Crystal & Space group & System & Method & Remark & Result & measured \\
\hline
Hf2 N1 Sc1 & P6$_3$/mmc, hexagonal & - & HSE06 hybrid DFT & - & DOS near E$_F$ (about ±0.2 eV) 0.494 states/eV per atom & - \\
As1 Ga4 N2 P1 & R3m, rhombohedral & - & HSE06 hybrid DFT & - & DOS near E$_F$ (about ±0.2 eV) 0.058 states/eV per atom & - \\
Au2 Cd1 Sc1 Si2 & P$\bar{6}$m2, hexagonal & - & HSE06 hybrid DFT & - & DOS near E$_F$ (about ±0.2 eV) 0.264 states/eV per atom; G$_H$ 48.57 GPa; Young's modulus (Voigt–Reuss–Hill average) 126.5 GPa; c$_{11}$ 200.9 GPa; c$_{12}$ 94.59 GPa; c$_{13}$ 69.10 GPa & - \\
Bi3 Ga3 In2 P2 & R3m, rhombohedral & - & r2SCAN meta-GGA & - & DOS near E$_F$ (about ±0.2 eV) 0.086 states/eV per atom & - \\
Ag2 Cu1 In1 & P4/mmm, tetragonal & - & HSE06 hybrid DFT & - & DOS near E$_F$ (about ±0.2 eV) 0.228 states/eV per atom; Fermi velocity averaged over the Fermi surface 14.35 10⁵ m/s & - \\
Ga1 Pt1 Sr1 Y1 & Amm2, orthorhombic & lattice fixed to that of CaYPtGa & r²SCAN+SOC & - & DOS near E$_F$ (about ±0.2 eV) 0.807 states/eV per atom; Fermi velocity averaged over the Fermi surface 2.851 10⁵ m/s & - \\
Sc2 Te1 & I4/mmm, tetragonal & -3% (001) biaxial strain & HSE06 hybrid DFT & - & DOS near E$_F$ (about ±0.2 eV) 0.645 states/eV per atom; energy difference ΔE with respect to the unstrained lattice 19.84 meV per atom; mean in-plane stress σ$_∥$ (positive = tensile) -5.093 GPa & - \\
In1 Ir3 V2 & P4/mmm, tetragonal & - & HSE06 hybrid DFT & - & DOS near E$_F$ (about ±0.2 eV) 0.780 states/eV per atom & - \\
LaAuZnGa2 & I-4m2 & - & r²SCAN+D3(BJ)-ATM & - & DOS near E$_F$ (about ±0.2 eV) 0.343 states/eV per atom & - \\
dhcp palladium & - & - & r²SCAN+rVV10 & doubtful & DOS near E$_F$ (about ±0.2 eV) 2.059 states/eV per atom; free-carrier plasma energy in the c direction 4.648 eV & Pd (Fm-3m): plasma energy 5.67 eV (from infrared Drude fit, optical) \\
Hf2 Mg2 Zr1 & I4/mmm, tetragonal & - & rev-vdW-DF2 & - & DOS near E$_F$ (about ±0.2 eV) 0.702 states/eV per atom & - \\
Nb2PtNi & I4/mmm & - & HSE06 hybrid DFT & - & DOS near E$_F$ (about ±0.2 eV) 0.558 states/eV per atom; Fermi velocity averaged over the Fermi surface 5.867 10⁵ m/s & - \\